RPBE on r2SCAN geometries gives V on Nb's site in amorphous Ni60Nb40 (mean over sites) (remark: not checked against measurements; a learned potential made the glass; only 2 sites gave a value) a substitution energy (against bulk V and bulk Nb) of 0.36 eV.
harmonic transition-state theory on RPBE//rev-vdW-DF2 gives the reaction Cu(iPr-amd)* → Cu* + iPr-amd* on Al-terminated θ-CuAl2(001) precovered with 0.5 iPr-amd per nm² (1.83 nm² cell, iPr-amd: N,N'-diisopropylacetamidinate) (remark: the surface itself rearranges; the barrier may be far too high, as the top wasn't joined to the reactant; no saddle, as the path falls straight to the products; may be too fast, as any rise to the separated fragments isn't counted) a log10 of the forward rate constant in s⁻¹ (200 °C) of 6.3, a log10 of the forward rate constant in s⁻¹ (300 °C) of 7.3, a log10 of the forward rate constant in s⁻¹ (400 °C) of 8.0 and a log10 of the reaction probability per collision from the gas (300 °C, if the layer doesn't block it) of 0.0.
DD-RSH-CAM predicts that the Cᵢ defect in α-tellurium dioxide (remark: a lower state may be missing; the host's gap may be too wide; this method missed its lab check) has a transition level above valence band (+2/+1) of 3.39 eV and a transition level below conduction band (+2/+1) of 1.58 eV.
r2SCAN gives an extra Ag atom in amorphous La2Si2O7 (charge +1, mean over cells' lowest sites) (remark: a learned potential made the glass) a Bader charge of Ag of 0.58 e and a net spin moment of 0.0 μB.
rev-vdW-DF2 gives the reaction Ti(CH3)2Cp2* + H* → Ti(CH3)Cp2* + CH4* on Si-terminated C54-TiSi2(111) precovered with 13.2 H per nm² (simulation cell of 1.82 nm² in the surface plane) (remark: this method missed its lab check on clean surfaces' barriers; the surface itself rearranges; the layer rearranges into a lower form than its reference; the layer has a lower arrangement that the search missed; the search may have missed a lower arrangement of the layer; may include a further rebuilding of the surface; only an estimate, as no saddle converged) an activation barrier from the separately adsorbed reactants of 1.06 eV.
ωB97X-D3(BJ) predicts that the transition state of the gas-phase reaction MoCp2 + SiF(OH)(OSiH3)2 → MoH(OSiF(OSiH3)2)Cp2 (singlet path; second reactant: a molecular model of a silanol beside a fluoride; surface modeled: silica) has a H-O distance (breaking bond) of 1.20 Å, a H-O Mayer bond order (breaking bond) of 0.43, a Mo-H distance (forming bond) of 1.81 Å, a Mo-H Mayer bond order (forming bond) of 0.43, a Mo-O distance (forming bond) of 2.24 Å and a Mo-O Mayer bond order (forming bond) of 0.25.
HSE06 (partly with r2SCAN force constants) + T-matrix and Boltzmann transport predicts that Si on O's site in β-Ga2O3 (C2/m) (threefold (two tetrahedral Ga neighbors) O site, neutral, Si relaxed off the site, 1e20 defects/cm³, 300 K, relaxation-time approximation) (remark: the same calculation in r2SCAN missed its lab check) has a phonon frequency (below which 50% of the heat is carried) of 2.0 THz and a phonon mean free path (below which 50% of the heat is carried) of 84 nm.
LC-ωPBE-D3(BJ)/SMD//B3LYP-D4 gives aqueous-phase Si–N bond breaking by HF in silicon nitride modeled by the Si(OH)₃-NHSiH₃ cluster (6 additional explicit water molecules, 1 M etchant, associative mechanism) (remark: this method missed its lab check; the change with temperature is unreliable; ωB97M-V's Si-N barriers are far below those from measured etch rates) a log10 of the Eyring rate per bond in s⁻¹ (80 °C, 1 mol/L of etchant) of 3.3.
r2SCAN+rVV10//rev-vdW-DF2 predicts that SiHCl₃(ad) → SiCl₃(ad) + H(ad) on Co/Si-terminated CoSi(100) precovered with 8.5 × 10¹⁴ Cl atoms/cm² (simulation cell of 1.17 nm² in the surface plane) (remark: the same calculation in rev-vdW-DF2 missed its lab check on clean surfaces' barriers; the layer rearranges into a higher form than its reference, and a lower one may exist; the slab's lower magnetic state isn't used; it binds differently on the clean surface; the clean surface's value is doubtful) has an energy of the transition state less that on the clean surface, both relative to the gas of 2.79 eV.
r2SCAN predicts that the Mg_{Sc} defect in cubic scandium oxide (Ia3̄) (Sc site type: 6 × O at mean 2.12 Å, spin polarization 2 μB at q = +1 and 1 μB at q = 0) (remark: the same atoms are lower as another defect; one charge would lose its carrier to a band; from an extrapolated curve; such barriers missed their lab check, and real ones can be far lower) has a classical capture barrier from the configuration-coordinate curves (hole capture at charge 0) of 0.12 eV and a Marcus capture barrier (hole capture at charge 0) of 0.15 eV.
RPBE on r2SCAN+rVV10 geometries predicts that a shorted capacitor of tetragonal (P4mm) PbZr0.5Ti0.5O3 (001) between V(001) electrodes (16 cation planes thick, ending in (Zr,Ti)O2 below and PbO above, ordered alloy, bcc V strained to fit the film, single domain) (remark: not checked against measurements; the electrode is strained by up to 5.3%; a band edge is near the Fermi level in r2SCAN+rVV10, so carriers may spill into the film; an interface reacted; carriers spilled into the film in r2SCAN+rVV10, so barriers and fields reflect a pinned band edge, not the interface; such voltages were far off in lab checks, mostly with the wrong sign) has a built-in voltage (top electron barrier minus bottom, at zero displacement field) of 0.95 V.
harmonic transition-state theory on optB88-vdW//rev-vdW-DF2 gives the reaction RuCl2(CO)3* → RuCl2(CO)2* + CO* on Ru/Si-terminated CsCl-type RuSi(110) precovered with 4.1 I per nm² (simulation cell of 0.97 nm² in the surface plane) (remark: the same calculation in rev-vdW-DF2 missed its lab check on clean surfaces' barriers; may be too fast, as any rise to the separated fragments isn't counted) a log10 of the forward rate constant in s⁻¹ (200 °C) of -5.9, a log10 of the forward rate constant in s⁻¹ (300 °C) of -3.0, a log10 of the forward rate constant in s⁻¹ (400 °C) of -1.0 and a log10 of the reaction probability per collision from the gas (300 °C, if the layer doesn't block it) of -4.6.
rev-vdW-DF2 gives the reaction Al(N(CH3)2)(CH3O)* → Al(N(CH3)2)* + CH3O* on Al-terminated D023-ZrAl3(110) a Al-O distance in the transition state (breaking bond) of 2.05 Å, a magnitude of the transition state's imaginary frequency (rigid slab) of 49 cm-1, a net Bader charge on the adsorbate in the transition state of -0.79 e and a zero-point correction to the forward barrier of -0.03 eV.
HSE06 predicts that the Y_{Sn} defect in rutile tin dioxide (charge 0, spin 1/2, about Cs symmetry, nucleus: O with 3 Sn at 2.06 to 2.10 Å, 2.84 Å from the atom with the most spin, mean of 2 alike) has a net p spin on the atom (in its PAW sphere) of 0.022 electrons.
CCSD(T)//ωB97X-D3(BJ) predicts that the gas-phase insertion Si(CH3)3(N(CH3)2) + SiHCl → CH3N(CH3)Si(CH3)2SiHClCH3 (remark: the same calculation in ωB97M-V missed its lab check on activation energies) has an activation enthalpy at 298 K (from separated reactants, singlet path) of 54.0 kJ/mol.
G0W0@ωB97X-D3(BJ)//ωB97X-D3(BJ) gives gaseous AlMe(OH2) (name: aqua(methyl)aluminium) (remark: not checked against measurements) a binding energy of occupied level 8 (counted from the highest, with levels of like energy grouped) of 34.0 eV.
HSE06 ΔSCF gives an O atom (bonded to 1 Al at 1.80 Å and 3 Hf at 2.21 to 2.33 Å; 2.6 Å from the defect's centre; 1.5 Å into the amorphous HfO2 from the interface) at interstitial H (charge -1; 0.1 Å into the amorphous HfO2 from the interface) in a stack of bilayer of a-HfO₂ on top of a-Al₂O₃ (remark: atoms' shifts narrowly missed their lab check; one small model of the interface; includes a wider rearrangement of the stack) a core-level O 1s binding-energy shift (relative to the same atom without the defect) of -0.16 eV.
r2SCAN gives an excess Ga atom in non-crystalline LaAlO₃ (charge state q = +3, arithmetic mean over cells) (remark: a learned potential made the glass) a Bader charge of Ga (at the start of migration) of 1.90 e, a net spin moment (at the start of migration) of 0.0 μB, a distance from Ga to its nearest atom (at the start of migration) of 1.87 Å and a strain energy of the glass (at the start of migration) of 6.34 eV.
r2SCAN predicts that a Ga atom (bonded to 5 O; 3.82 Å from the defect) at an O vacancy (charge 0; the missing O was bonded to 3 Ga; nearest metals Ga at 1.5 Å, Ga at 1.7 Å, Ga at 1.9 Å, Ga at 3.6 Å and Ga at 3.6 Å) in amorphous indium-gallium oxide (1:5 In:Ga) (remark: such values missed their lab check; a learned potential made the glass) has a quadrupole coupling C_Q of ⁷¹Ga of -19.0 MHz and a field-gradient asymmetry η of 0.27.
r2SCAN predicts that F_i at the 30° In-core Shockley partial in indium phosphide (F4̄3m) (Burgers vector 1/6⟨112⟩, line along ⟨110⟩, glide plane (111), core structure: glide set, with its core atoms paired along the line, one defect per 16.7 Å of line) has a distance from F to its nearest atom (at the core, charge +1) of 2.11 Å, a Löwdin charge of F (at the core, charge +1) of -0.53 e, a distance of its best site from the core's centre (charge +1) of 0.9 Å and an excess Voronoi volume of its best site in the clean core (charge +1) of 1.3 %.
LAK on r2SCAN geometries predicts that a Zn atom (bonded to 4 O; 2.62 Å from the defect) at an O vacancy holding two H (charge +2; as one H on metal and a hydroxyl; the missing O was bonded to 1 Ga and 3 Zn; nearest metals Ga at 1.7 Å, Zn at 2.1 Å, Zn at 2.3 Å, Zn at 2.9 Å and Ga at 3.4 Å) in amorphous gallium-zinc oxide (1:2 Ga:Zn) (remark: such values missed their lab check; a learned potential made the glass) has a quadrupole coupling C_Q of ⁶⁷Zn of 25.6 MHz.
PBEsol on HSE06 geometries gives Zn_{Ga}–Zn_{Ga} in gallium nitride (charge -1, spin 1/2, about Cs symmetry, nucleus: N with 2 Ga at 1.92 to 1.93 Å and 2 Zn at 2.06 to 2.07 Å, with the most spin) an isotropic ¹⁴N hyperfine coupling a of 9.93 MHz, an axial ¹⁴N hyperfine coupling b (A∥ = a + 2b) of 15.8 MHz, a quadrupole coupling eQVzz/h of ¹⁴N of 1.99 MHz and a net spin on the atom (in its Voronoi cell) of 0.334 electrons.
RPBE + harmonic transition-state theory on rescaled r2SCAN geometries and vibrations gives Sᵢ diffusion in tungsten disilicide (I4/mmm) (slowest axis ∥ [001]) (remark: not checked against measurements; most of the impurity would be trapped at vacancies, so a measured diffusivity would be lower) a log10 of the diffusivity in m²/s (100 °C) of -31.4, a log10 of the diffusivity in m²/s (400 °C) of -19.7, a log10 of the diffusivity in m²/s (800 °C) of -14.2, an activation energy of diffusion (Arrhenius slope at 400 °C) of 1.95 eV and a log10 of the diffusion prefactor D0 in m²/s (400 °C) of -5.1.
HSE06 predicts that Nb_{Hf}–Si_{Hf} in monoclinic hafnium oxide (q = -1, S = 1, approximate C1 symmetry) has a net spin on all the Hf atoms of 0.10 electrons, a net spin on all the Nb atoms of 1.47 electrons, a net spin on all the O atoms of 0.41 electrons and a net spin on all the Si atoms of 0.02 electrons.